| compound | space group | case | method | magnetic moment per atom [μB/atom] |
|---|---|---|---|---|
| intermetallic NiBi | Fm-3m, #225 | in the CuBi lattice | r2SCAN meta-GGA | 0.00 |
| barium manganese antimonide BaMnSb2 | I4/mmm, #139 | under 0.5 GPa pressure | DFT-LDA | 0.00 |